Calculated properties

Formula & Symmetry & Functional & Remark & Result \\
\hline
BiB4O6(OH)3 & P-1 & r²SCAN+rVV10 & - & minimum H–O interatomic distance 0.98 Å; minimum B–O interatomic distance 1.35 Å; minimum Bi–O interatomic distance 2.14 Å \\
Co$_{4}$GaSc$_{5}$ & P4/mmm, tetragonal & r2SCAN meta-GGA & metallic, and in good metals electrons carry most of the heat & ratio of bulk to shear moduli (K/G) 1.50; speed of longitudinal sound waves 5.76 km/s; transverse elastic wave velocity v$_{t}$ 3.42 km/s; average sound velocity 3.78 km/s; Θ$_{D}$ 445 K; minimum lattice thermal conductivity 1.1 W/(m K) \\
NpO$_{6}$PtSr & P$\bar{3}$1c, trigonal & r2SCAN meta-GGA & - & n-type DOS effective mass 9.0 mₑ; conduction-band effective DOS at 300 K 6.8e+20 cm^-3; ΔE to next CB (same spin) 0.00 eV; energy offset to the CBM of the other spin channel 0.09 eV; m$_{h}$* 2.1 mₑ; hole DOS mass m$_{dh}$ 2.6 mₑ \\
AgF$_{5}$Ge & C2/c, monoclinic & r2SCAN meta-GGA & - & modulus of rigidity 11.9 GPa; elastic modulus 32.3 GPa; ν 0.36; D$_{calc}$ 4.40 g/cc; bulk modulus (K) 33.2 GPa; universal anisotropy index A^U 4.6 \\
As$_{4}$Au$_{3}$Ba$_{2}$Mg & P$\bar{4}$m2, tetragonal & r2SCAN meta-GGA & - & average interband contribution to Im(ε) in the 800–2500 nm range 9.5 \\
ScSe$_{2}$Y & R3m, rhombohedral & r2SCAN meta-GGA & - & heat of formation -1.9 eV per atom \\
AlGePt & F$\bar{4}$3m, cubic & r2SCAN meta-GGA & - & bulk modulus B 139 GPa \\
MgO$_{9}$P$_{3}$ & Cc, monoclinic & r2SCAN meta-GGA & - & ratio of bulk to shear moduli (K/G) 1.16; speed of longitudinal sound waves 5.61 km/s; transverse elastic wave velocity v$_{t}$ 3.55 km/s; average sound velocity 3.90 km/s; Θ$_{D}$ 498 K; minimum lattice thermal conductivity 1.3 W/(m K) \\
N$_{4}$NbTi$_{4}$ & I4/m, tetragonal & r2SCAN meta-GGA & - & modulus of rigidity 154 GPa; elastic modulus 388 GPa; ν 0.26; D$_{calc}$ 5.89 g/cc; bulk modulus (K) 264 GPa; universal anisotropy index A^U 0.12 \\
strontium aluminate & Ama2, orthorhombic & r2SCAN meta-GGA & - & minimum Al–O interatomic distance 1.75 Å; minimum Sr–O interatomic distance 2.52 Å \\
TaW$_{3}$ & Cmmm, orthorhombic & r2SCAN meta-GGA & - & bare Drude plasma energy 6.57 eV; minimum unscreened ħω_p over polarizations 6.20 eV; plasmonic quality factor −ε$_{1}$/ε$_{2}$ at 633 nm 0.12; α$_{s}$ (opaque sample) 37 %; VLT (10 nm film) 20 %; bandwidth of hyperbolic dispersion 0.00 eV \\
CoInSn$_{3}$ & C2/m, monoclinic & r2SCAN meta-GGA & - & imaginary dielectric function ε$_{2}$ (interband only) at 3 eV 22; imaginary dielectric function ε$_{2}$ (interband only) at 5 eV 5.4 \\
Cl$_{4}$Gd$_{3}$LaO$_{4}$ & Amm2, orthorhombic & HSE06 hybrid DFT & - & calculated E$_{g}$^dir 5.95 eV \\
Cs$_{2}$S$_{5}$Th$_{2}$ & Cmce, orthorhombic & r²SCAN+rVV10 & - & Th NQCC (absolute value) 699 MHz; highest Th NQR frequency 207 MHz \\
Ca$_{2}$Ge$_{2}$Zn & C2/m, monoclinic & r2SCAN meta-GGA & - & elastic constant C$_{44}$ 43.9 GPa; elastic constant C$_{55}$ 44.0 GPa; elastic constant C$_{66}$ 38.7 GPa; elastic constant C$_{15}$ -0.3 GPa; elastic constant C$_{25}$ 5.7 GPa; elastic constant C$_{35}$ -2.4 GPa \\
Br$_{4}$LiPbRb & P2$_{1}$/m, monoclinic & r²SCAN+rVV10 & - & average QTAIM atomic volume of Rb 29.4 Å³; average QTAIM atomic volume of Li 3.5 Å³; average QTAIM atomic volume of Pb 25.2 Å³; average QTAIM atomic volume of Br 40.3 Å³ \\